Crystal  Space group  Method  Result
La$_{2}$CuZn$_{3}$Ga$_{4}$  P-4m2, No. 115  r²SCAN  3d orbital population per Zn atom (occupied states) 9.9; band center ε_3d − E$_{F}$ of occupied Zn states -7.52 eV; 4s orbital population per Ga atom (occupied states) 1.3; band center ε_4s − E$_{F}$ of occupied Ga states -6.36 eV; 4p orbital population per Ga atom (occupied states) 2.6; band center ε_4p − E$_{F}$ of occupied Ga states -2.57 eV
La$_{3}$O$_{3}$(PO$_{4}$)  C2/m, No. 12  r²SCAN  5d orbital population per La atom (occupied states) 1.1; band center ε_5d − E$_{VBM}$ of occupied La states -1.80 eV; 4f orbital population per La atom (occupied states) 0.2; band center ε_4f − E$_{VBM}$ of occupied La states -0.95 eV; 3p orbital population per P atom (occupied states) 1.0; band center ε_3p − E$_{VBM}$ of occupied P states -5.01 eV
Bi$_{2}$MnTiO$_{6}$  R3, No. 146  r²SCAN+U  6s orbital population per Bi atom (occupied states) 1.8; band center ε_6s − E$_{VBM}$ of occupied Bi states -9.14 eV; 6p orbital population per Bi atom (occupied states) 1.3; band center ε_6p − E$_{VBM}$ of occupied Bi states -4.60 eV; 3d orbital population per Mn atom (occupied states) 5.2; band center ε_3d − E$_{VBM}$ of occupied Mn states -2.36 eV
AgZnMn$_{4}$Se$_{8}$  F-43m, No. 216  r²SCAN  4d orbital population per Ag atom (occupied states) 9.7; band center ε_4d − E$_{F}$ of occupied Ag states -4.28 eV; 3d orbital population per Zn atom (occupied states) 10; band center ε_3d − E$_{F}$ of occupied Zn states -7.20 eV; 3d orbital population per Mn atom (occupied states) 5.3; band center ε_3d − E$_{F}$ of occupied Mn states -3.59 eV